Q: What does rev-vdW-DF2 give for the reaction Ru(dmbd)(CO)2* → Ru(CO)2* + dmbd* on Al-terminated RuAl(100) (dmbd: 2,3-dimethylbutadiene) (remark: this method missed its lab check; the saddle is mainly another motion than the bond's breaking)?
A: The activation energy from the adsorbed reactant is 0.78 eV.